Simulation summary

With r²SCAN, we obtain for HfSiS (P4/nmm) a modulus of rigidity of 98 GPa and an elastic modulus (E) of 239 GPa.
With r²SCAN, we obtain for ScHf₅N₅ (scandium hafnium nitride) (No. 12) a modulus of rigidity of 143 GPa and an elastic modulus (E) of 357 GPa.
Calculations on Ga₂SiTe (No. 115) with r²SCAN yield a modulus of rigidity of 36 GPa and an elastic modulus (E) of 90 GPa.
With r²SCAN, we obtain for MnFe6Al5 (Cmmm) a modulus of rigidity of 58 GPa and an elastic modulus (E) of 144 GPa.
With r²SCAN, we obtain for the Hf-Pt compound Hf₂Pt₃ (No. 139) a modulus of rigidity of 69 GPa and an elastic modulus (E) of 186 GPa.
Calculations on the Zr-Co-Zn compound Zr₂Co₂Zn (No. 71) with r²SCAN yield a modulus of rigidity of 49 GPa and an elastic modulus (E) of 132 GPa.
Calculations on viitaniemiite (AlCaF₂HNaO₅P) with r²SCAN yield a modulus of rigidity of 40 GPa and an elastic modulus (E) of 101 GPa.
Calculations on RbSm₂CuSe₄ (rubidium samarium copper selenide) (No. 63) with r²SCAN yield a modulus of rigidity of 27 GPa and an elastic modulus (E) of 67 GPa.
With r2SCAN+rVV10, we obtain for Rb₂WO₄ (rubidium tungsten oxide) (No. 12) a modulus of rigidity of 10 GPa and an elastic modulus (E) of 28 GPa.
Calculations on Cs₂SrTa₂O₇ (cesium strontium tantalum oxide) (No. 139) with r²SCAN yield a modulus of rigidity of 48 GPa and an elastic modulus (E) of 117 GPa.
With r²SCAN, we obtain for Ca₄Cu₃Si (calcium copper silicide) (No. 25) a modulus of rigidity of 23 GPa and an elastic modulus (E) of 59 GPa.
With r2SCAN+rVV10, we obtain for P₃SbSn₂Zn₂ (No. 5) a modulus of rigidity of 38 GPa and an elastic modulus (E) of 97 GPa.
With r2SCAN+rVV10, we obtain for Sc4TiN5 (I4/mmm) a modulus of rigidity of 181 GPa and an elastic modulus (E) of 430 GPa.
With r²SCAN, we obtain for DyGa3 (Pm-3m) a modulus of rigidity of 43 GPa and an elastic modulus (E) of 108 GPa.
With r2SCAN+D4, we obtain for Cl₂PZr₂ (No. 164) a modulus of rigidity of 21 GPa and an elastic modulus (E) of 52 GPa.
With r2SCAN+rVV10, we obtain for CaHg₂SSe₂ (No. 36) a modulus of rigidity of 7 GPa and an elastic modulus (E) of 20 GPa.